formula; space group; system; functional; remark; result
hexagonal La2O3; P-3m1; Hf on La's site next to Hf on La's site, charge +1, spin 1/2, about C1 symmetry, nucleus: Hf with 6 O at 2.10 to 2.15 Å, part of the defect, 3.96 Å from the atom with the most spin; HSE06 hybrid DFT; "this charge is never the stable one; the isotropic part lacks core polarization"; "¹⁷⁷Hf A-tensor eigenvalue of smallest magnitude 17.2 MHz; hafnium-177 hyperfine interaction tensor eigenvalue with the middle absolute value 17.4 MHz; largest-magnitude principal value of the ¹⁷⁷Hf hyperfine tensor 18.8 MHz"
(Y + Cl)-doped rutile TiO2 (16-f.u. cell, 1 Ti replaced with Y, 1 O replaced with Cl); -; lowest arrangement found, stress-free, space group Cm, the ideal rutile cell's axes a ≤ b, single domain at 0 K and fixed strain; r2SCAN+rVV10 with PBEsol's Born charges and ε∞; "this method missed its lab check; the rutile cell can't hold a distortion that may lower it; the cell is polar, so this may be a frozen ferroelectric's response; undoped rutile TiO2 comes out much too soft"; "large-signal εr (E ∥ b, ±1 MV/cm) 103; induced polarization along b at 1 MV/cm (stiffer sense) 8.90 μC/cm2; stored energy density U under an electric field of 1 MV/cm in the less polarizable sense along b 4.12 J/cm³; P(1 MV/cm) − P(0) along the softer sense of b 9.14 μC/cm2; energy storage density at 1 MV/cm along b, in the softer direction 4.26 J/cm³"
conversion of adsorbed CpRh(cod) into adsorbed CpRh(cyclo[CH2CH2CHCHCH2CHCHCH]) plus adsorbed H on rhodium (100); -; cod: 1,5-cyclooctadiene; harmonic transition-state theory on RPBE//rev-vdW-DF2; -; "log10 of the forward rate constant in s⁻¹ at 200 °C 2.3; log10 of the forward rate constant in s⁻¹ at 300 °C 4.2; log10 of the forward rate constant in s⁻¹ at 400 °C 5.5; log10 γ at 300 °C, γ = reaction probability per gas-surface collision -11.0"
wurtzite AlN; -; hydrogen–gallium defect pair (H_i–Ga_Al), charge 0, spin 1/2, about Cs symmetry, nucleus: Al with 4 N at 1.88 to 1.90 Å, 3.97 Å from the atom with the most spin; HSE06 hybrid DFT; "this charge is never the stable one; the isotropic part lacks core polarization"; "smallest-magnitude principal value of the ²⁷Al hyperfine tensor 22.9 MHz; intermediate-magnitude principal value of the ²⁷Al hyperfine tensor 22.9 MHz; largest-magnitude principal component of A(²⁷Al) 31.1 MHz"
alpha-Al2O3; R-3c, no. 167; zinc–magnesium defect pair (ZnAl–MgAl), charge -1, spin 1/2, about C1 symmetry, nucleus: O with 3 Al at 1.82 to 1.96 Å and 1 Mg at 2.09 Å, 2.73 Å from the atom with the most spin; HSE06 hybrid DFT; "HSE06, which gave the structure, may spread the hole too far; the sign means little, as η is near 1"; "nuclear quadrupole coupling constant of ¹⁷O -1.75 MHz; ηQ 0.90"
bare rutile TiO2(110); -; ordered monolayer of the thiol C7H8S (R-SH → RS* + H*, R = benzyl, H* on a surface anion); rev-vdW-DF2; "this kind of calculation missed its lab check; sensitive to the slab's thickness; at one density or more, not every molecule is bonded to the surface; at one density or more, protons moved, so the layer isn't quite the equation's product"; molecular areal density of lowest energy per molecule (candidates 2.61, 3.49 and 5.23) 3.49 molecules/nm²
exit-channel complex of the gas-phase MoH(O)2Cl + AlH3 → MoH2(O)2 + AlH2Cl ligand exchange; -; singlet; PBE0-D3(BJ)//ωB97X-D3(BJ); not checked against measurements; H(298 K) − ΣH(free reactants, 298 K) -177.7 kJ/mol
Al(CH3)3Br adsorbed on the Al-terminated Al3Ta(110) surface pre-covered by 8.6 C nm⁻²; -; 1.4 nm² cell; r2SCAN+rVV10//rev-vdW-DF2; "the same calculation in rev-vdW-DF2 missed its lab check on clean surfaces; the surface itself rearranges; the layer rearranges into a lower form than its reference; may include a further rebuilding of the surface"; "formation energy relative to Al(s), HBr(g), CH4(g) and H2(g) -1.50 eV; change in adsorption energy relative to the clean surface (positive = weaker binding) -1.13 eV"
Ge(111) with one H on every top Ge atom after H→Cl exchange of 7.2 per nm²; -; removal of one surface atom as GeCl2(g), 1.25 nm² cell; HSE06//r2SCAN+rVV10; "not checked against measurements; an upper bound"; energy cost of removal at the easiest site found, with any ligands abstracted from the surface 3.37 eV
c-BN; -; hydrogen–magnesium defect pair (H_i–Mg_B), in its lowest form at each charge; HSE06 hybrid DFT; not checked against measurements; "lowest principal value of the defect elastic dipole, q = -2, Fermi energy at the valence-band maximum (expansion positive) 35.3 eV; intermediate principal double-force moment of the defect (elastic dipole, positive = expansive), charge -2, Fermi level at the top of the valence band 36.1 eV; most positive principal value of the elastic dipole tensor for charge state -2, Fermi level pinned at the VBM (positive for an expansive defect) 40.8 eV"
cleavage of Si-O in Si(CH2CH2CF3)(OH)2-OSiH3 by the HF/H3O⁺ pair in water, Si(CH2CH2CF3)(OH)2-OSiH3 being a cluster model of either a low-k film or a silane monolayer; -; 3 further explicit waters, etchant at 1 mol/L, its parts already together, associative path; PBE0-D3(BJ)/SMD//B3LYP-D4; "this method missed its lab check; the change with temperature is unreliable"; lg(k/s⁻¹) per bond from Eyring theory at 80 °C and c(preassociated etchant) = 1 mol/L -0.1
tetragonal (P42/nmc) ZrO2 with Si on 3.12% of the cation sites and Ti on 3.12% of the cation sites; -; stress-free, one quasi-random Zr30SiTiO64 cell; HSE06 hybrid DFT; the same calculation in r2SCAN+rVV10 missed its lab check; "εr^S (static, mean) 47.9; lowest principal clamped static permittivity ε^S 19.7; second-largest principal static permittivity at constant strain 58.3; largest principal static dielectric constant at fixed strain 65.6"
amorphous oxide of In and Zn in the atomic ratio 5:1; -; "Zn atom (bonded to 4 O; 2.91 Å from the defect) at interstitial H (charge +1; as a hydroxyl; nearest metals In at 2.5 Å, In at 2.6 Å, In at 2.7 Å, In at 2.8 Å and Zn at 2.9 Å)"; r2SCAN meta-GGA; "such values missed their lab check; a learned potential made the glass"; "C_Q(⁶⁷Zn) -22.8 MHz; asymmetry parameter η of the electric field gradient tensor 0.81"
a shorted capacitor of polar (Pca21) Hf0.5Zr0.5O2 (001) between Ti-ended TiN(111) electrodes; -; 8 cation planes thick, ordered alloy, rock-salt TiN strained to fit the film, abrupt single-domain model, polarization counted from cubic fluorite, with Ti in place of all the outermost cations at its top interface; r2SCAN+rVV10; "not checked against measurements; sensitive to spin; electrons in the film probably pin an interface's barrier"; difference in electron barrier height averaged over both contacts (upward minus downward polarisation) -0.08 eV
Ga3AlP4; P-43m, no. 215; strontium on the aluminum site (SrAl), an ordered alloy; r2SCAN meta-GGA; this charge state isn't settled; "nearest-neighbour distance dNN of Sr (neighbour: P), charge +1 2.80 Å; off-center displacement of Sr (charge state +1) 0.59 Å"
SiO2 on Si0.75Ge0.25(110) coherently strained to Si; -; Si dangling bond (backed by three Si, a centre of the Pb family) near the interface, 0.7 Å into the Si0.75Ge0.25 from interface 2, total charge 0, reaction: Si-H + H′2 → Si-H′ + HH′; r2SCAN meta-GGA; "one path at one site in one model; the same calculation in HSE06 missed its lab check"; "EIS − [E(neutral passivated site) + E(H2, gas)] 0.60 eV; ΔETS relative to a lone neutral passivated DB and H2 gas 2.99 eV; final-state energy relative to the isolated neutral passivated site and gas-phase H2 0.60 eV"
otherwise bare (001) surface of tetragonal β-Mo2N-type W2N with adsorbed WF6; -; coverage 0.68 per nm², intact; rev-vdW-DF2; "partly dissociated, with a bond stretched by over 18%; the surface is metastable, as it has a lower form"; nearest adsorbate W–surface W bond distance 2.64 Å
the reaction SiHI2* → SiI2* + H* on Si/Ti-terminated C54-TiSi2(131) (axes a < b < c); -; -; harmonic transition-state theory on r2SCAN+rVV10//rev-vdW-DF2; "the same calculation in rev-vdW-DF2 missed its lab check on barriers; a lower path, on which other bonds change too, may exist"; "log10 of the forward rate constant in s⁻¹ at 200 °C 0.7; log10 of the forward rate constant in s⁻¹ at 300 °C 2.9; log10 of the forward rate constant in s⁻¹ at 400 °C 4.5; log10 of the backward rate constant in site⁻¹ s⁻¹ at 300 °C and unit coverages 7.1"
HfO2; Pca21; N on O's site next to Zr on Hf's site, charge +1, at a 3-fold site of O, C1 symmetry, local vibrational mode: the only one; r2SCAN meta-GGA; "the structure may be metastable in r2SCAN; may lie within the host's longitudinal optical band"; "mode kinetic energy fraction on the defect N 0.39; fraction of the mode's kinetic energy on one O atom 1.54 Å from the defect N atom 0.32"
amorphous In-Zn oxide (In:Zn = 2:1); -; "In atom (bonded to 5 O; 3.48 Å from the defect) at an O vacancy holding one H (charge -1; as H on metal; the missing O was bonded to 3 In; nearest metals In at 1.8 Å, In at 2.1 Å, In at 2.7 Å, In at 3.5 Å and In at 3.6 Å)"; LAK on r2SCAN geometries; "such values missed their lab check, which had only other elements; a learned potential made the glass; it may ionize in a larger cell; metals trap two of the electrons, and in HSE06 such forms are almost never as stable as charge +1"; C_Q (e²qQ/h) of ¹¹⁵In 85 MHz
short-circuited Pt(111)/wurtzite Al0.67Sc0.33N(0001)/Pt(111) capacitor; -; 8 cation planes thick, ordered alloy with zigzag chains of the rarer cation, fcc Pt strained to fit the film, abrupt single-domain model, with Mo in place of the metal of the electrode's first plane at its top interface, at the bottom electrode; spin-polarized r2SCAN+rVV10 on geometries relaxed without spin; "the same calculation in r2SCAN+rVV10 missed its lab check; an electrode reconstructed; includes any change in the interface's bonding"; switching-induced shift of the electron injection barrier (P away from minus toward the electrode) -0.47 eV
amorphous Ga-Zn oxide (Ga:Zn = 2:1); -; "O atom (bonded to 3 Ga and 1 Zn; 3.27 Å from the defect) at an O vacancy with one H 2.0 Å away (charge -1; as H on metal; the missing O was bonded to 2 Ga and 2 Zn; the metals nearest to the vacant site are Ga at 1.5 Å, Zn at 1.6 Å, Ga at 2.0 Å, Zn at 2.7 Å and Zn at 2.8 Å)"; r2SCAN meta-GGA; "not checked against measurements; a learned potential made the glass; metals trap two of the electrons; without the cell's charged background, about 0.2 eV higher per unit of positive charge; with the core hole its sign may differ"; "initial-state oxygen 1s core-electron binding energy minus its mean value in the film without defects 0.05 eV; initial-state ΔBE(O 1s) vs. the same atom without the defect 0.27 eV"
H/Si(100)-(2×1) at 1 ML coverage (one H on each dimerized Si); -; band of the Si-H stretch of SiH bonded to three Si (3 modes per cell) at the reacting site before the step Si-H* + Hf(NEt2)4 → Si-Hf(NEt2)3* + HNEt2, 1.2 nm² cell; r2SCAN+rVV10; not checked against measurements; infrared band strength per cell for out-of-plane polarisation 53 km/mol
atomic sulfur adsorbed on the silicon-terminated (110) surface of Mo3Si; -; 1.5 S atoms/nm², most stable site; rev-vdW-DF2; -; "signed vertical distance of S above the clean slab's top atoms 1.40 Å; minimum S–Si interatomic distance 2.16 Å; minimum S–Mo interatomic distance 2.50 Å; Bader charge of the sulfur atom -0.95 e"